{"formula": "ZnPdAu6", "sg": "I4/mmm", "xc": "HSE06 hybrid DFT", "lowest ω_opt(Γ) (< 0 if imaginary) [cm-1]": 54.08}
{"formula": "BaCuSn2", "sg": "R-3m", "xc": "GAM", "calculated band-gap energy [eV]": 0.00}
{"formula": "BaPb3Se4", "sg": "Cmmm", "xc": "DFT-LDA", "remark": "doubtful", "electron band mass [mₑ]": 0.14}
{"formula": "CdSnGeO4", "sg": "Pmc21", "xc": "MACE-MPA-0 (machine-learned potential)", "remark": "doubtful: it relaxed to a cell whose proportions differ from the given one's by over 8%", "V/N [Å³/atom]": 13.7}
{"formula": "Nb2RhNiCu2Al2", "sg": "P-4m2", "xc": "DFT (PBEsol)", "lowest ω_opt(Γ) (< 0 if imaginary) [cm-1]": 47.17, "basal-plane resistivity due to electron-phonon scattering at 300 K [μΩ·cm]": 65.58, "phonon contribution to the c-axis resistivity at 300 K [μΩ·cm]": 64.83, "λ": 0.546, "conduction-electron mean free path at 300 K [nm]": 3.059}
{"formula": "IrNi", "sg": "P4/mmm", "xc": "DFT (PBEsol)", "remark": "without LO-TO splitting", "highest phonon wavenumber at q = 0 (without LO–TO splitting) [cm-1]": 255}
{"formula": "LiMgPtAs", "sg": "F-43m", "xc": "HSE06 hybrid DFT", "remark": "without LO-TO splitting", "highest phonon wavenumber at q = 0 (without LO–TO splitting) [cm-1]": 338}
{"formula": "RuCuAl", "sg": "Fmmm", "xc": "DFT (PBEsol)", "V/N [Å³/atom]": 13.2}
{"formula": "Au3In4", "sg": "Cmmm", "xc": "DFT (PBEsol)", "calculated band-gap energy [eV]": 0.00}
{"formula": "BaCuZnAl", "sg": "R3m", "xc": "PET-MAD-S 1.6 (machine-learned potential)", "lowest ω_opt(Γ) (< 0 if imaginary) [cm-1]": 64.04}
{"formula": "MgCdHg2S4", "sg": "Pm", "xc": "DFT-LDA", "V/N [Å³/atom]": 23.7}
{"formula": "Mn2Fe3", "sg": "C2/m", "xc": "MEAM (force field)", "remark": "without LO-TO splitting", "highest phonon wavenumber at q = 0 (without LO–TO splitting) [cm-1]": 263}